At the DFT-HSE06 level, TaNi$_2$Al [P4/mmm] shows a bulk modulus of 198 GPa.
At the DFT-PBEsol level, TiWCr$_2$ [Fm$\bar{3}$m] shows a bulk modulus of 240 GPa.
At the PET-MAD-S 1.6 (machine-learned potential) level, Mg$_2$Sc$_2$Pt$_3$ [R$\bar{3}$m] shows a bulk modulus of 98 GPa.
According to DFT-PBEsol, MgMn3SeSTe2 [Pm] (remark: not the ground state) has a bulk modulus of 39 GPa.
According to PET-OMAD-S (machine-learned potential), TaWTiRu [F$\bar{4}$3m] has a bulk modulus of 227 GPa.
At the PET-OMAD-S (machine-learned potential) level, MgScZnSn [F$\bar{4}$3m] shows a bulk modulus of 60 GPa.
At the MACE-MPA-0 (machine-learned potential) level, TiWPtCu [Pmmm] (remark: doubtful: it relaxed to a cell whose proportions differ from the given one's by over 8%) shows a bulk modulus of 232 GPa.
At the optB88-vdW level, TiMnRhSi [F$\bar{4}$3m] shows a bulk modulus of 221 GPa.
At the DFT-PBEsol level, Hf2TaW2N5 [P3m1] shows a bulk modulus of 327 GPa.
At the MACE-MPA-0 (machine-learned potential) level, Zr$_4$NiPd [I422] shows a bulk modulus of 116 GPa.
According to PET-OMAD-S (machine-learned potential), Cu$_2$HgPbTe$_4$ [I$\bar{4}$2m] has a bulk modulus of 47 GPa.
According to PET-OMAD-S (machine-learned potential), Be4IrGa [F-43m] has a bulk modulus of 169 GPa.